compound & symmetry & theory & enthalpy of formation [eV per atom] \\
\hline
tetragonal S3 Sn2 Sr1 & No. 139 & PBEsol & -1.02 \\